Simulation summary

According to r²SCAN, interstitial O near the interface of amorphous HfO2 on amorphous In3GaZn2O8 (1.8 Å into the amorphous In3GaZn2O8 from interface 1, bonded to 1 Hf + 1 In + 1 O at charge +2, bonded to 2 Hf + 1 Zn at charge -2) (remark: one site in one model; one charge is only metastable; the glass itself may hold the carrier; its depth differs with its charge; the same calculation in HSE06 missed its lab check) has a trap energy ET − EV for the +1/0 transition, with respect to the a-In₃GaZn₂O₈ valence band of -0.48 eV.